Relaxed structures from a DFT study of the C vacancy at the Frank partial of interstitial type in C (Fd-3m)

They can include metastable forms and reference structures, such as a clean host or a free molecule. Learned potentials proposed many of the starting structures, and made any amorphous part.

The defect in the dipole's cell (C623, net moment 2 μB), relaxed in r2SCAN:
623
Lattice="13.1884 -13.3421 0.0001 13.2961 13.3421 0.0001 0 0 10.0687" pbc="T T T"
C 16.673 -8.157 0.004
C 16.702 -6.632 0.027
C 12.283 -6.463 0.006
C 9.332 -6.063 0.001
C 13.76 -5.964 0.019
C 9.316 -4.499 0.025
C 13.772 -4.426 0.043
C 10.795 -3.913 0.041
C 16.875 -0.409 0.026
C 18.38 2.256 0.02
C 15.329 3.93 0.032
C 12.344 4.424 0.043
C 16.801 4.541 0.014
C 12.349 5.965 0.019
C 13.825 6.471 0.003
C 9.405 6.625 0.031
C 9.43 8.154 0.009
C 18.185 -6.261 0.05
C 18.209 -4.702 0.066
C 19.679 -4.33 0.075
C 15.267 -3.964 0.057
C 19.728 -2.75 0.101
C 15.292 -2.405 0.079
C 10.789 -2.344 0.072
C 16.796 -1.959 0.087
C 7.784 -1.937 0.08
C 12.299 -1.817 0.076
C 12.317 -0.252 0.101
C 13.833 0.253 0.091
C 13.84 1.821 0.071
C 9.325 1.921 0.122
C 10.829 2.388 0.09
C 15.354 2.352 0.056
C 6.37 2.74 0.09
C 10.847 3.953 0.061
C 6.424 4.319 0.071
C 7.9 4.686 0.068
C 7.924 6.249 0.052
C 9.333 0.307 0.185
C 7.854 -0.164 0.29
C 5.327 -0.898 1.008
C 3.872 -0.72 1.075
C 22.216 -0.708 1.116
C 3.861 0.715 1.097
C 22.191 0.73 1.095
C 20.716 0.91 1.061
C 2.525 1.259 1.147
C 12.984 -12.576 1.165
C 15.844 -10.585 1.207
C 11.577 -10.529 1.197
C 13.001 -10.008 1.209
C 8.634 -8.689 1.223
C 13.011 -8.494 1.235
C 10.089 -8.064 1.234
C 14.473 -8.014 1.248
C 7.139 -6.29 1.241
C 7.118 -4.738 1.244
C 4.118 -3.129 1.19
C 21.945 -3.117 1.239
C 23.438 -2.753 1.214
C 5.548 -2.384 1.182
C 23.557 -1.252 1.153
C 24.896 1.277 1.162
C 20.541 2.416 1.198
C 4.154 3.113 1.225
C 21.977 3.151 1.2
C 19.003 4.79 1.245
C 18.978 6.337 1.242
C 16.014 8.086 1.23
C 13.09 8.502 1.234
C 17.471 8.717 1.217
C 13.092 10.017 1.208
C 14.514 10.54 1.192
C 14.481 12.075 1.155
C 13.098 12.586 1.164
C 17.393 -8.729 1.26
C 18.913 -6.858 1.311
C 10.073 -6.532 1.256
C 14.493 -6.493 1.273
C 15.979 -6.062 1.29
C 11.544 -5.962 1.27
C 20.411 -4.944 1.314
C 16.005 -4.512 1.313
C 11.541 -4.415 1.294
C 17.497 -4.097 1.332
C 8.569 -4.028 1.287
C 13.036 -3.896 1.306
C 8.538 -2.413 1.328
C 13.048 -2.34 1.328
C 10.041 -1.829 1.341
C 14.566 -1.848 1.335
C 14.605 -0.279 1.333
C 16.188 0.231 1.33
C 11.576 1.846 1.347
C 16.135 1.836 1.301
C 13.09 2.344 1.326
C 17.613 2.454 1.296
C 13.089 3.901 1.303
C 8.623 4.09 1.335
C 17.552 4.087 1.282
C 14.581 4.426 1.287
C 10.113 4.508 1.316
C 5.698 4.931 1.308
C 14.569 5.976 1.265
C 10.132 6.058 1.292
C 11.616 6.494 1.274
C 16.037 6.557 1.251
C 7.197 6.846 1.312
C 11.63 8.018 1.25
C 8.711 8.724 1.268
C 17.541 -2.501 1.366
C 19.051 -2.105 1.449
C 10.07 -0.234 1.404
C 11.573 0.275 1.369
C 7.088 2.093 1.42
C 8.588 2.498 1.371
C 7.122 0.435 1.663
C 19.158 -0.592 1.897
C 5.729 -0.065 2.157
C 20.428 0.035 2.261
C 4.632 1.048 2.344
C 13.661 -12.065 2.427
C 3.352 -2.724 2.436
C 3.244 -1.239 2.365
C 21.508 -1.049 2.389
C 1.852 -0.751 2.401
C 24.241 -0.749 2.418
C 1.845 0.757 2.409
C 24.231 0.761 2.41
C 22.839 1.251 2.383
C 22.743 2.74 2.446
C 12.424 12.073 2.427
C 13.705 -10.527 2.462
C 10.858 -10.033 2.462
C 15.15 -10.047 2.472
C 10.834 -8.528 2.487
C 15.19 -8.549 2.502
C 16.674 -8.156 2.521
C 12.284 -7.987 2.499
C 7.871 -6.731 2.501
C 16.704 -6.63 2.545
C 12.285 -6.461 2.523
C 9.331 -6.066 2.519
C 13.763 -5.961 2.536
C 9.315 -4.5 2.542
C 6.381 -4.31 2.49
C 6.322 -2.754 2.477
C 21.253 -2.524 2.502
C 4.862 2.518 2.477
C 19.786 2.785 2.484
C 15.333 3.925 2.545
C 19.733 4.347 2.495
C 16.803 4.533 2.536
C 21.189 5.073 2.489
C 12.35 5.965 2.536
C 16.781 6.096 2.515
C 13.826 6.471 2.52
C 9.407 6.625 2.548
C 18.242 6.767 2.499
C 13.819 7.997 2.497
C 9.432 8.152 2.527
C 18.216 8.3 2.484
C 15.267 8.544 2.483
C 10.913 8.551 2.505
C 15.236 10.047 2.456
C 10.947 10.052 2.478
C 12.388 10.534 2.463
C 18.186 -6.259 2.568
C 18.215 -4.697 2.585
C 13.776 -4.42 2.56
C 19.694 -4.34 2.598
C 15.274 -3.953 2.574
C 10.796 -3.913 2.558
C 19.754 -2.776 2.631
C 15.302 -2.387 2.598
C 10.79 -2.344 2.588
C 7.784 -1.937 2.597
C 16.808 -1.924 2.623
C 12.302 -1.816 2.591
C 12.324 -0.252 2.609
C 13.849 0.256 2.599
C 13.846 1.82 2.58
C 9.325 1.921 2.638
C 18.357 1.975 2.57
C 15.36 2.346 2.566
C 10.83 2.388 2.606
C 6.37 2.74 2.607
C 10.848 3.953 2.578
C 6.424 4.319 2.588
C 12.344 4.423 2.559
C 7.901 4.686 2.585
C 7.925 6.249 2.57
C 16.831 -0.308 2.66
C 9.334 0.306 2.701
C 7.854 -0.164 2.807
C 18.29 0.151 2.784
C 5.327 -0.898 3.525
C 3.871 -0.72 3.592
C 22.256 -0.709 3.65
C 3.861 0.715 3.614
C 22.235 0.73 3.628
C 20.786 0.9 3.567
C 12.985 -12.576 3.684
C 15.844 -10.585 3.725
C 11.579 -10.529 3.715
C 13.002 -10.008 3.727
C 8.635 -8.694 3.74
C 4.117 -3.129 3.707
C 23.447 -2.755 3.737
C 5.548 -2.384 3.699
C 23.58 -1.255 3.686
C 2.524 1.259 3.665
C 24.899 1.277 3.682
C 20.558 2.399 3.708
C 4.154 3.113 3.742
C 21.982 3.147 3.717
C 16.014 8.086 3.746
C 17.471 8.717 3.734
C 13.093 10.017 3.726
C 14.514 10.541 3.71
C 14.482 12.076 3.674
C 13.099 12.586 3.684
C 17.393 -8.729 3.777
C 13.011 -8.494 3.752
C 10.09 -8.066 3.751
C 14.473 -8.014 3.765
C 18.913 -6.858 3.828
C 10.073 -6.533 3.773
C 14.493 -6.492 3.79
C 7.137 -6.296 3.758
C 15.978 -6.061 3.806
C 11.544 -5.963 3.786
C 20.415 -4.947 3.834
C 7.117 -4.741 3.76
C 16.003 -4.511 3.829
C 11.541 -4.415 3.811
C 17.493 -4.098 3.849
C 8.569 -4.03 3.804
C 13.035 -3.895 3.822
C 21.954 -3.117 3.759
C 8.538 -2.414 3.844
C 13.046 -2.339 3.845
C 16.095 1.839 3.839
C 13.089 2.344 3.841
C 17.587 2.431 3.826
C 13.088 3.9 3.819
C 17.549 4.057 3.795
C 14.58 4.424 3.802
C 10.113 4.508 3.833
C 18.996 4.772 3.76
C 5.698 4.931 3.825
C 14.568 5.974 3.781
C 10.133 6.058 3.81
C 18.975 6.328 3.757
C 11.617 6.494 3.791
C 16.036 6.556 3.768
C 7.199 6.845 3.832
C 11.631 8.017 3.768
C 13.09 8.502 3.752
C 8.715 8.723 3.787
C 17.533 -2.503 3.885
C 10.041 -1.829 3.857
C 14.558 -1.844 3.855
C 14.574 -0.27 3.87
C 10.07 -0.234 3.918
C 16.075 0.24 3.889
C 11.573 0.275 3.883
C 11.576 1.846 3.861
C 7.088 2.093 3.937
C 8.588 2.498 3.888
C 8.623 4.09 3.852
C 19.028 -2.11 3.957
C 18.998 -0.433 4.226
C 7.122 0.435 4.18
C 5.729 -0.065 4.674
C 20.374 0.069 4.715
C 13.66 -12.065 4.947
C 3.243 -1.239 4.883
C 21.469 -1.045 4.89
C 1.851 -0.751 4.92
C 24.247 -0.749 4.945
C 1.844 0.757 4.928
C 24.237 0.761 4.937
C 4.631 1.048 4.861
C 22.849 1.252 4.91
C 13.705 -10.527 4.98
C 10.859 -10.033 4.98
C 15.15 -10.048 4.99
C 10.835 -8.528 5.005
C 15.19 -8.549 5.019
C 16.674 -8.157 5.037
C 12.284 -7.987 5.016
C 7.869 -6.734 5.016
C 12.284 -6.461 5.04
C 9.33 -6.067 5.035
C 6.381 -4.311 5.006
C 6.322 -2.755 4.993
C 3.351 -2.724 4.953
C 21.242 -2.519 5.012
C 4.862 2.518 4.994
C 22.745 2.74 4.966
C 19.785 2.776 4.998
C 19.73 4.339 5.007
C 16.8 4.526 5.049
C 21.188 5.07 5.004
C 16.78 6.092 5.028
C 13.825 6.47 5.037
C 18.241 6.763 5.013
C 13.819 7.997 5.014
C 9.432 8.153 5.046
C 18.216 8.298 5
C 15.267 8.545 4.999
C 10.913 8.55 5.025
C 15.236 10.047 4.973
C 10.948 10.051 4.999
C 12.39 10.534 4.984
C 12.428 12.073 4.952
C 16.703 -6.63 5.061
C 18.186 -6.259 5.084
C 13.761 -5.962 5.053
C 18.211 -4.697 5.101
C 9.314 -4.501 5.058
C 13.774 -4.421 5.076
C 19.686 -4.331 5.113
C 15.269 -3.955 5.091
C 10.794 -3.914 5.075
C 19.738 -2.751 5.14
C 15.292 -2.389 5.116
C 10.788 -2.344 5.105
C 7.784 -1.938 5.114
C 16.792 -1.925 5.145
C 12.297 -1.817 5.108
C 12.313 -0.25 5.13
C 13.818 0.256 5.123
C 13.831 1.823 5.103
C 18.332 1.966 5.107
C 10.829 2.388 5.123
C 15.338 2.355 5.092
C 6.37 2.74 5.124
C 15.324 3.927 5.066
C 10.847 3.953 5.095
C 6.424 4.319 5.105
C 12.343 4.423 5.076
C 7.901 4.686 5.103
C 12.349 5.965 5.053
C 7.925 6.248 5.088
C 9.407 6.625 5.066
C 16.785 -0.303 5.199
C 9.334 0.307 5.218
C 9.325 1.921 5.155
C 7.854 -0.164 5.324
C 18.25 0.169 5.342
C 5.327 -0.898 6.042
C 3.871 -0.72 6.109
C 3.861 0.715 6.131
C 22.21 0.73 6.14
C 20.756 0.91 6.078
C 12.982 -12.576 6.207
C 15.844 -10.585 6.242
C 11.577 -10.529 6.235
C 13.001 -10.009 6.245
C 4.117 -3.129 6.224
C 5.548 -2.384 6.215
C 23.56 -1.252 6.201
C 22.223 -0.706 6.161
C 2.525 1.259 6.183
C 24.894 1.277 6.207
C 20.551 2.406 6.226
C 21.98 3.149 6.234
C 13.093 10.017 6.245
C 14.514 10.541 6.229
C 14.481 12.076 6.195
C 13.097 12.586 6.206
C 8.634 -8.693 6.256
C 17.393 -8.73 6.294
C 13.01 -8.495 6.27
C 10.089 -8.066 6.268
C 14.472 -8.015 6.282
C 18.912 -6.859 6.344
C 10.073 -6.534 6.289
C 14.491 -6.494 6.307
C 7.136 -6.295 6.273
C 15.976 -6.064 6.323
C 11.543 -5.964 6.303
C 20.409 -4.941 6.349
C 7.117 -4.741 6.276
C 15.999 -4.515 6.345
C 11.539 -4.416 6.328
C 8.569 -4.03 6.321
C 13.031 -3.897 6.339
C 21.944 -3.113 6.274
C 23.438 -2.753 6.254
C 17.575 2.443 6.349
C 4.154 3.113 6.259
C 13.085 3.902 6.338
C 17.543 4.064 6.311
C 14.576 4.427 6.321
C 18.994 4.774 6.274
C 5.698 4.931 6.342
C 14.567 5.976 6.299
C 10.132 6.058 6.327
C 18.975 6.329 6.271
C 11.616 6.494 6.309
C 16.035 6.559 6.282
C 7.197 6.847 6.348
C 11.63 8.018 6.286
C 16.013 8.087 6.261
C 13.09 8.502 6.27
C 8.71 8.726 6.303
C 17.471 8.717 6.25
C 17.487 -4.102 6.364
C 17.52 -2.509 6.398
C 8.538 -2.414 6.361
C 13.04 -2.342 6.362
C 10.04 -1.829 6.375
C 14.546 -1.847 6.374
C 14.552 -0.271 6.39
C 10.068 -0.234 6.438
C 16.04 0.236 6.411
C 11.567 0.275 6.403
C 11.572 1.847 6.381
C 16.079 1.843 6.361
C 13.082 2.346 6.362
C 8.588 2.498 6.406
C 8.623 4.09 6.369
C 10.112 4.508 6.35
C 19.013 -2.101 6.465
C 7.088 2.093 6.454
C 18.966 -0.434 6.73
C 7.122 0.436 6.697
C 5.73 -0.065 7.191
C 20.336 0.072 7.232
C 3.244 -1.239 7.4
C 21.441 -1.041 7.408
C 1.853 -0.751 7.438
C 1.845 0.757 7.445
C 4.632 1.048 7.378
C 22.815 1.248 7.434
C 13.66 -12.065 7.464
C 13.704 -10.527 7.497
C 10.855 -10.035 7.498
C 15.15 -10.048 7.507
C 15.189 -8.55 7.536
C 10.832 -8.529 7.522
C 12.282 -7.989 7.533
C 7.87 -6.731 7.532
C 6.381 -4.309 7.522
C 6.322 -2.754 7.51
C 3.352 -2.725 7.47
C 21.228 -2.517 7.529
C 24.225 -0.747 7.464
C 24.215 0.761 7.458
C 4.862 2.518 7.511
C 22.736 2.739 7.485
C 19.78 2.79 7.512
C 19.731 4.35 7.521
C 21.188 5.075 7.52
C 16.777 6.102 7.541
C 18.241 6.768 7.528
C 13.819 7.997 7.532
C 18.216 8.301 7.515
C 15.267 8.544 7.517
C 10.91 8.552 7.542
C 15.236 10.047 7.491
C 10.942 10.054 7.516
C 12.385 10.535 7.501
C 12.415 12.074 7.471
C 16.673 -8.158 7.554
C 16.701 -6.633 7.578
C 12.282 -6.463 7.557
C 18.184 -6.263 7.599
C 9.33 -6.066 7.552
C 13.759 -5.964 7.57
C 18.207 -4.704 7.615
C 9.314 -4.501 7.575
C 13.77 -4.425 7.593
C 19.679 -4.33 7.627
C 15.264 -3.962 7.607
C 10.794 -3.914 7.592
C 15.284 -2.398 7.631
C 10.787 -2.345 7.623
C 7.784 -1.937 7.631
C 12.295 -1.818 7.627
C 13.815 0.255 7.645
C 13.83 1.824 7.624
C 18.324 1.993 7.619
C 10.828 2.389 7.641
C 15.34 2.356 7.614
C 6.37 2.74 7.642
C 15.323 3.932 7.584
C 10.847 3.953 7.613
C 6.424 4.319 7.622
C 12.342 4.424 7.594
C 16.795 4.545 7.559
C 7.9 4.686 7.62
C 12.349 5.965 7.571
C 7.924 6.25 7.604
C 13.825 6.471 7.555
C 9.405 6.626 7.583
C 9.429 8.154 7.562
C 19.722 -2.748 7.651
C 16.778 -1.942 7.654
C 12.31 -0.251 7.652
C 16.752 -0.31 7.688
C 9.333 0.307 7.736
C 9.324 1.921 7.673
C 7.854 -0.164 7.842
C 18.196 0.152 7.86
C 5.328 -0.898 8.559
C 3.872 -0.72 8.626
C 3.862 0.715 8.648
C 20.681 0.905 8.621
C 12.981 -12.576 8.72
C 4.118 -3.129 8.741
C 5.548 -2.384 8.733
C 23.534 -1.247 8.722
C 22.179 -0.704 8.689
C 22.16 0.728 8.673
C 2.526 1.259 8.699
C 24.891 1.277 8.719
C 20.539 2.421 8.743
C 21.975 3.151 8.75
C 14.513 10.54 8.745
C 14.481 12.075 8.709
C 13.096 12.586 8.719
C 15.844 -10.585 8.759
C 11.575 -10.53 8.751
C 13 -10.009 8.761
C 8.633 -8.688 8.773
C 17.393 -8.73 8.811
C 13.009 -8.496 8.787
C 10.089 -8.065 8.785
C 14.471 -8.017 8.799
C 10.073 -6.533 8.807
C 14.489 -6.496 8.824
C 7.138 -6.29 8.79
C 15.974 -6.068 8.84
C 11.543 -5.964 8.821
C 7.118 -4.738 8.793
C 11.539 -4.417 8.845
C 8.569 -4.028 8.838
C 21.938 -3.113 8.79
C 23.43 -2.75 8.77
C 4.154 3.113 8.776
C 17.539 4.099 8.813
C 14.578 4.428 8.84
C 19 4.793 8.788
C 14.567 5.977 8.817
C 10.132 6.059 8.844
C 18.977 6.338 8.787
C 11.616 6.495 8.826
C 16.035 6.559 8.801
C 11.629 8.018 8.803
C 16.014 8.087 8.78
C 13.089 8.502 8.786
C 8.707 8.726 8.819
C 17.471 8.717 8.768
C 13.092 10.017 8.761
C 18.912 -6.859 8.862
C 20.407 -4.941 8.865
C 15.995 -4.524 8.862
C 17.483 -4.116 8.876
C 13.032 -3.899 8.857
C 17.508 -2.549 8.907
C 8.538 -2.413 8.879
C 13.041 -2.343 8.881
C 14.549 -1.852 8.892
C 10.04 -1.829 8.893
C 14.56 -0.277 8.908
C 16.066 0.214 8.918
C 11.569 0.275 8.922
C 11.574 1.847 8.9
C 16.099 1.845 8.882
C 13.085 2.345 8.881
C 8.587 2.498 8.923
C 17.588 2.495 8.852
C 13.087 3.902 8.856
C 8.622 4.09 8.886
C 10.112 4.508 8.868
C 5.697 4.931 8.859
C 7.195 6.847 8.864
C 18.979 -2.105 8.982
C 10.068 -0.234 8.956
C 7.088 2.093 8.971
C 7.122 0.435 9.215
C 18.738 -0.453 9.259
C 5.73 -0.065 9.709
C 20.2 0.098 9.809
C 3.244 -1.239 9.916
C 21.398 -1.049 9.939
C 4.632 1.048 9.895
C 22.82 1.251 9.939
C 13.661 -12.065 9.979
C 13.705 -10.527 10.014
C 10.854 -10.034 10.014
C 15.15 -10.048 10.024
C 10.832 -8.528 10.039
C 6.382 -4.309 10.041
C 6.322 -2.754 10.028
C 3.352 -2.725 9.987
C 21.226 -2.525 10.046
C 1.852 -0.751 9.953
C 24.232 -0.748 9.97
C 1.845 0.757 9.961
C 24.219 0.761 9.965
C 4.862 2.518 10.029
C 22.735 2.741 9.998
C 19.79 2.851 10.029
C 19.755 4.388 10.041
C 21.193 5.089 10.038
C 18.243 6.768 10.048
C 13.819 7.997 10.049
C 18.217 8.301 10.035
C 15.267 8.544 10.034
C 15.236 10.047 10.007
C 10.943 10.052 10.029
C 12.385 10.535 10.015
C 12.419 12.074 9.979
C 15.189 -8.55 10.053
C 12.282 -7.988 10.051
C 7.875 -6.723 10.051
C 16.78 6.1 10.064
C 10.911 8.552 10.057
